Simulation summary

According to PBEsol + Landauer transport, the hcp Ru(0001) / D513 Pd2Al3(11-20) junction (listed from the bottom up, matched at 12:2 surface cells, strained by up to 2.4%, close-packed rows parallel) (remark: the same calculation in r2SCAN missed its lab check on sharp joins of pure metals; an idealized interface) has a RA product of 2.36 fΩ m², an average electron reflection coefficient, incident from the bottom Ru of 83.2 %, a R̄ (incident from the upper Pd₂Al₃) of 49.5 % and a Landauer conductance per unit area of 0.2813 ×10¹⁵ S/m².